Computed values

Pt7IrO15F in P3_2, no. 145, (10-10) slab by DFT (r2SCAN) => surface energy 1.72 J/m2
dicalcium cuprate in Immm, no. 71, (112) slab by DFT (r2SCAN) => surface energy 1.19 J/m2
CsC8Te in P-1, (001) surface by r2SCAN+rVV10 => surface energy 0.19 J/m2
Zr2TiSi in P42/n, (101) surface by DFT (r2SCAN) => surface energy 1.77 J/m2
Pb2AlTaO6 in Fm-3m, no. 225, (210) slab by DFT (r2SCAN) => surface energy 1.02 J/m2
perovskite InCrO3, (100) slab by r2SCAN+U => surface energy 1.73 J/m2
LaPt4In in F-43m, no. 216, (111) slab by DFT (r2SCAN) => surface energy 1.30 J/m2
Y2Pd6B in P4/mmm, (100) surface by DFT (r2SCAN) => surface energy 1.49 J/m2
VO(AsO4) in P4/n, (001) surface by DFT (r2SCAN) => surface energy 0.08 J/m2
Ca4Ga6O12(O2) in Cmc2_1, no. 36, (310) slab by DFT (r2SCAN) => surface energy 1.22 J/m2
ScPt9In4 in P63/mmc, (10-12) surface by DFT (r2SCAN) => surface energy 1.53 J/m2
Sc2Ta2W3Re2 in P-3m1, (01-13) surface by r2SCAN+rVV10 => surface energy 3.19 J/m2
CsAgZrTe2S in P21/m, (110) surface by r2SCAN+rVV10 => surface energy 0.48 J/m2
ThPd5Cd2 in P4/mmm, no. 123, (001) slab by RPBE => surface energy 0.93 J/m2
PbTi2O6 in P-31m, (10-11) surface by r2SCAN+rVV10 => surface energy 1.05 J/m2
In7GeCAs7S32 in P1, no. 1, (111) slab by DFT (r2SCAN) (remark: may be polar) => surface energy 0.35 J/m2